DFT results

At the RPBE ΔSCF on r2SCAN+rVV10 geometries level, a C atom (in CO; bonded to O, and to 3 Rh of the surface) of reacted COS (split into CO (on Rh) and S (on Rh)) on adsorbate-free Rh(111) (coverage 1.01 per nm²) (remark: its lab check passed, but had no case like this; other products may be lower) shows a C 1s BE (vs. E_F, one-point calibration to experiment) of 285.19 eV. According to ωB97M-V//ωB97X-D3(BJ), the gas-phase dissociation BH3(PH3)⁻ (in loosely held pieces) → BH2(PH3)⁻ (rearranged) + H (remark: not checked against measurements; the ion is at best metastable; a dipole-bound anion wouldn't show in this basis) has a dissociation energy D_0 of 0.75 eV. At the PBE0-D3(BJ)//ωB97X-D3(BJ) level, the gas-phase dissociative ionization e⁻ + GaH2(OMe) → GaH2⁺ + OCH3 + 2 e⁻ (remark: not checked against measurements) shows a thermodynamic threshold (T = 0 K) of 10.84 eV. According to r2SCAN meta-GGA, an In atom (bonded to 5 O; 2.67 Å from the defect) at interstitial H (charge +1; as a hydroxyl; nearest metals Zn at 2.5 Å, In at 2.7 Å, In at 2.7 Å, In at 2.7 Å and Zn at 2.9 Å) in amorphous phase of In-Ga-Zn-O with 2:1:3 cation stoichiometry (remark: not checked against measurements; a learned potential made the glass; includes a lasting rearrangement of the glass; without the cell's charged background, about 0.2 eV higher per unit of positive charge; with the core hole its sign may differ) has an initial-state chemical shift of the In 1s binding energy from its mean in the defect-free film of 0.19 eV and an initial-state In 1s core-level shift (CLS) from the same atom's binding energy in the pristine structure of -0.12 eV. At the HSE06 hybrid DFT level, a near-interface H interstitial at Al₂O₃ on Al₀.₂₅Ga₀.₇₅N(0001) (2.4 Å into the amorphous Al2O3 from interface 1, the Ga face, (0001), of Al0.25Ga0.75N against Al2O3, bonded to 1 O at charge +1, bonded to 3 Al at charge -1, Fermi level at the VBM of Al0.25Ga0.75N, against H2 molecules) (remark: one site in one model; its depth differs with its charge; not checked against measurements) shows a formation energy, charge state +1 of -2.34 eV. According to DD-PBE0 on r2SCAN geometries, an extra Rh atom in amorphous fluorosilicate glass (SiOF) with 7% F (charge 0, mean over cells' lowest sites) (remark: not checked against measurements; the glass is a bond-switching model) has a formation energy with μ_Rh set to the energy of an isolated Rh atom of -0.04 eV. According to r2SCAN+rVV10, the hydroxylated (0001) face of hexagonal-phase La₂O₃ in a rearranged configuration with OH, after exchanging 0.8 OH per square nanometer for chlorine (1.20 nm² cell) has a shift of the vacuum level from the unmodified surface, relative to the potential deep in the slab of 0.26 eV. According to HSE06 (partly with r2SCAN force constants) + T-matrix and Boltzmann transport, zinc at the beryllium position in bromellite (BeO) (charge -2, no free-carrier scattering, 1e20 defects/cm³) (remark: the same calculation in r2SCAN missed its lab check on dopants that give free carriers; the defect's scattering is probably a little low) has a mean phonon-defect scattering rate τ⁻¹ at 3 THz from the force-constant perturbation V_K alone of 3.6 ns⁻¹, a mean phonon-defect scattering rate τ⁻¹ at 4 THz from the force-constant perturbation V_K alone of 17 ns⁻¹, a mean phonon-defect scattering rate τ⁻¹ at 6 THz from the force-constant perturbation V_K alone of 220 ns⁻¹, a mean phonon-defect scattering rate τ⁻¹ at 8 THz from the force-constant perturbation V_K alone of 190 ns⁻¹, a mean phonon-defect scattering rate τ⁻¹ at 12 THz from the force-constant perturbation V_K alone of 190 ns⁻¹ and a mean phonon-defect scattering rate τ⁻¹ at 16 THz from the force-constant perturbation V_K alone of 240 ns⁻¹. At the r2SCAN+rVV10 level, the band of the Ge-Cl stretch of Cl bonded to Ge (one mode per cell) at the reacting site after the step Ge-H* + HfCl4 → Ge-Cl* + HfHCl3 on Ge(100)-(2×1), with one H on each dimer atom (1.3 nm² cell) (remark: the product may have lower forms) shows a harmonic frequency ω of 380 cm^-1. According to rev-vdW-DF2, H transfer from NH₃* to hfac* to form Hhfac* and NH₂* on the Ru(0001) surface (Hhfac: hexafluoroacetylacetone (enol), hfac: hexafluoroacetylacetonate) has a TS N···H distance (bond cleavage) of 1.89 Å, a TS O···H distance (bond formation) of 1.01 Å, an imaginary frequency of the transition state (magnitude, rigid slab) of 207 cm^-1, a q_Bader(ads) at the TS of -1.38 e and a zero-point energy contribution to the forward activation barrier of -0.07 eV. According to r2SCAN-D4//PBE0-D3(BJ), the gas-phase reaction SeH(NHtBu) → SeH + NHtBu (remark: not checked against measurements) has a BDE at 298 K of 205.2 kJ mol⁻¹. At the rev-vdW-DF2 level, the reaction cyclo[CCHCHCHCH]* → cyclo[CCCHCHCH]* + H* on Al/Sc-terminated Al3Sc(111) shows a TS C···H distance (bond cleavage) of 1.64 Å, an imaginary frequency of the transition state (magnitude, rigid slab) of 1348 cm^-1, a q_Bader(ads) at the TS of -2.24 e and a zero-point energy contribution to the forward activation barrier of -0.18 eV. According to ωB97X-D3(BJ), the transition state of the gas-phase protolysis RuCp2 + HI → RuCpI + CpH (singlet path) has a r_H–C (forming bond) of 1.14 Å and a Mayer bond order of the forming H-C bond of 0.77. According to HSE06 ΔSCF on r2SCAN+rVV10 geometries, a Cl atom (bonded to Si of the surface) of reacted SiCl2 (split into ClSi (on Si) and Cl (on Si)) on bare Si(100), with buckled dimers (p(2×2)) (coverage 0.85 per nm²) (remark: its lab check passed, but had no case like this; other products may be lower) has a Cl 2p3/2 core-electron binding energy (CEBE) from the adsorbate-free substrate's vacuum level on a scale anchored to one measured line of 203.98 eV. At the HSE06 + Boltzmann transport with a constant relaxation time level, Ga₃Ni₅Sn₂ [Cmcm, No. 63] (r2SCAN structure, axes a < c < b) (remark: the same calculation in r2SCAN missed its lab check on Hall coefficients for a constant mean free path; so anisotropic that a polycrystal's value can lie far from the mean) shows an ordinary low-field Hall coefficient R_H for B ∥ a at 295 K (negative for electrons) of 1.60 ×10⁻¹⁰ m³/C, a low-field Hall coefficient R_0 for H ∥ b at T = 295 K of 0.607 ×10⁻¹⁰ m³/C, an ordinary part of the weak-field Hall coefficient at 295 K for H//c (R_H < 0 if electron-like) of 1.09 ×10⁻¹⁰ m³/C and an orientation-averaged normal Hall coefficient at 295 K (low field, negative for n-type conduction) of 1.10 ×10⁻¹⁰ m³/C. At the HSE06 on r2SCAN geometries level, an O atom (bonded to 2 Ga and 1 Zn; to 3 Ga and 1 Zn without the defect; 2.33 Å from the defect) at an O vacancy holding one H (charge -1; as H on metal; the missing O was bonded to 2 Ga and 2 Zn; nearest metals Ga at 1.4 Å, Ga at 1.7 Å, Ga at 2.1 Å, Ga at 3.0 Å and Ga at 3.6 Å) in amorphous oxide of Ga and Zn in the atomic ratio 5:1 (remark: such values missed their lab check; a learned potential made the glass; metals trap two of the electrons, and in HSE06 such forms are almost never as stable as charge +1) shows a C_Q (e²qQ/h) of ¹⁷O of 5.37 MHz. At the binary-encounter-Bethe (BEB) theory on Hartree-Fock orbitals with an ωB97M-V threshold level, gaseous Zr(SH)4 (name: tetrakis(sulfanyl)zirconium) (remark: not checked against measurements; Hartree-Fock's electronic state may differ from DFT's) shows a maximum of the total ionization cross section σ_ion(E) for electron collisions of 19.4 Å² and an electron impact energy at maximum σ_ion of 63 eV. At the HSE06 on r2SCAN geometries level, a Zn atom (bonded to 3 O and 1 H; to 4 O without the defect; 1.71 Å from the defect) at an O vacancy holding one H (charge +1; as H on metal; the missing O was bonded to 1 Ga and 3 Zn; nearest metals Zn at 1.8 Å, Zn at 1.9 Å, Zn at 2.6 Å, Ga at 3.0 Å and In at 3.4 Å) in amorphous InGaZnO4 (remark: such values missed their lab check; a learned potential made the glass; the sign means little, as η is near 1) shows a zinc-67 quadrupolar coupling C_Q of 15.2 MHz. At the LAK on r2SCAN geometries level, bulk SiGe (F-43m) in which 3.7% of the silicon sites are occupied by gallium (impurity density 8.7×10²⁰ cm⁻³) (ordered alloy, periodic array of neutral dopants, at the undoped r2SCAN lattice, no spin-orbit coupling) (remark: not checked against measurements) shows an energy of the lowest VBM-derived level in the doped crystal relative to the undoped VBM of -0.695 eV, a Bloch spectral weight of the lowest level of the split VBM of 7 %, an energy shift upon doping of the second-lowest component of the split valence band maximum of 0.163 eV and a spectral weight of the second-lowest VBM-derived level of 92 %. At the B2GP-PLYP-D3(BJ)//ωB97X-D3(BJ) level, the gas-phase dissociative ionization e⁻ + CrOBr2 → CrBr2 + O⁺ + 2 e⁻ (remark: not checked against measurements; spin-contaminated) shows a thermodynamic threshold (T = 0 K) of 18.52 eV. At the transition-state theory on rev-vdW-DF2//r2SCAN+rVV10 level, the reaction Hf(NMe2)4 → C8H23HfN4* + H* (by C-H scission; Hf(NMe2)4 = tetrakis(dimethylamido)hafnium) at a full inhibitor layer of methanesulfonic acid (bound by MeSO3H → CH3SO3* + ½ H2; 6.1 per nm²), less one molecule per cell, on bare W(110) (1.48 nm² cell, gas at 10 Pa) (remark: not checked against measurements; a lower path may exist; an unconfirmed saddle; the inhibitors move aside, over an unknown barrier; with estimated vibrations) shows a log10 of the probability of reaction per gas-surface collision at 250 °C of -20.9. According to LC-ωPBE-D3(BJ)/SMD//B3LYP-D4, Si–Si bond rupture in aqueous medium with F⁻ as the etching species (silicon represented by the cluster SiH₂(SiH₃)–SiH₃) (3 further explicit waters, etchant at 1 mol/L, associative path) (remark: this method missed its lab check; no saddle was found, so a constrained structure stands in for it) has a free energy of the second transition state (Si–Si bond breaking) with respect to the isolated reactants at 25 °C of 122.0 kJ mol⁻¹. According to B3LYP-D4/C-PCM, the third transition state in the aqueous cleavage of the Si-N bond of Si(NH2)3-N(SiH3)2 (a cluster model of silicon nitride) by acetic acid (3 further explicit waters, etchant at 1 mol/L, associative path; at this point: Si-O forms) has a Si–N distance to the leaving group of 1.780 Å, an absolute value of the imaginary frequency of 89 cm^-1, a length of the partially formed Si-O bond of 2.491 Å and an angle between the incoming and leaving groups at the reaction center of 173 degrees. At the RPBE//r2SCAN+rVV10 level, the etch reaction InF3(s) + 2 Hacac(g) → InF(acac)2(g) + 2 HF(g) of bulk solid InF₃ [R-3c] (remark: only r2SCAN+rVV10 has a lab check's verdict) shows an overall ΔE per removed atom of 1.26 eV. According to r2SCAN+rVV10+SOC, an adatom of Cr on free-standing monolayer h-BN (remark: the electrons may not be bound; the conduction band edge is a weakly bound state; such values missed their lab check) has a trap depth E_c − E_t (0/−1) of -0.05 eV. At the DFT-LDA level, wurtzite GaN with Lu on 33.3% of the cation sites (stress-free, one quasi-random Ga32Lu16N48 cell) (remark: not checked against measurements) shows a thickness-mode electromechanical coupling coefficient kt² of 10.8 %. At the r2SCAN+rVV10 level, the wurtzite polymorph of AlN ((0001) film at -2% biaxial strain) shows a mean basal-plane Born effective charge of Al (⊥ c) of 2.52 e, a mean Z*_zz of Al (z ∥ c) of 2.66 e, a mean basal-plane Born effective charge of N (⊥ c) of -2.52 e and a mean Z*_zz of N (z ∥ c) of -2.66 e. According to r2SCAN+rVV10//PBE0-D3(BJ), the gas-phase reaction cyclo[C(CHCH2)CHCHCHCHCH] → cyclo[C(CCH)CHCHCHCHCH] + H2 (remark: not checked against measurements) has a ΔH_r(T = 298 K) of 182.7 kJ mol⁻¹. At the r2SCAN meta-GGA level, interstitial F next to interstitial O in 4H-SiC [P63mc] (4H polytype, charge -1, on the C site with 4 Si at 1.88 to 1.90 Å) (remark: such values missed their lab check) shows an initial-state C 1s core-level shift ΔE_B with respect to the perfect crystal for the atom at 1.6 Å from the defect centre of 0.24 eV, a mean initial-state C 1s binding energy shift of 2 atoms at 2.4 Å from the defect centre, relative to the pristine crystal of -0.80 eV, a C 1s binding energy shift from the defect-free crystal in the initial-state approximation, for one atom 2.9 Å from the defect centre (lower value of 2 site types at this distance) of -0.83 eV, an initial-state ΔE_B(C 1s) w.r.t. perfect crystal (avg. of 2 atoms at r = 2.9 Å from defect center, higher-valued of 2 site types at this r) of -0.48 eV, an initial-state C 1s core-level shift ΔE_B with respect to the perfect crystal for the atom at 3.5 Å from the defect centre of -0.56 eV and an initial-state C 1s core-level shift ΔE_B with respect to the perfect crystal for the atom at 3.6 Å from the defect centre of -0.34 eV. According to HSE06 on r2SCAN geometries, an O atom (bonded to 1 In, 1 Ga and 1 Zn; 2.84 Å from the defect) at an O vacancy (charge +2; the missing O was bonded to 1 In, 1 Ga and 2 Zn; nearest metals In at 2.3 Å, Zn at 2.4 Å, Zn at 2.5 Å, Ga at 3.1 Å and Zn at 3.2 Å) in amorphous phase of In-Ga-Zn-O with 4:1:1 cation stoichiometry (remark: such values missed their lab check; a learned potential made the glass; includes a lasting rearrangement of the glass) has a C_Q (e²qQ/h) of ¹⁷O of 4.30 MHz. According to binary-encounter-Bethe (BEB) theory on Hartree-Fock orbitals with an ωB97M-V threshold, gaseous SbMe2(SMe) (name: (methanethiolato)dimethylantimony) (remark: not checked against measurements) has a Maxwellian EII rate coefficient at kT_e = 2 eV of 8.7e-16 m³/s, a Maxwellian EII rate coefficient at kT_e = 3 eV of 5.6e-15 m³/s, a Maxwellian EII rate coefficient at kT_e = 5 eV of 3.1e-14 m³/s and a Maxwellian EII rate coefficient at kT_e = 10 eV of 1.4e-13 m³/s. At the HSE06 hybrid DFT level, Pca21-phase HfO₂ doped with 12.5% Y and 6.25% Ti (cation-site basis) and containing 3.12% compensating O vacancies (O-site basis) (stress-free, one quasi-random Hf26Y4Ti2O62 cell) (remark: not checked against measurements; the polar phase is strongly distorted) shows a ⟨ε_∞⟩ of 4.37.